Calculated properties

Compound, Space group, System, Method, Calculated electronic band gap [eV]
SnGe, P-3m1, "+1.6% equibiaxial strain in (0001), other strain components zero", DFT (PBEsol), 0.00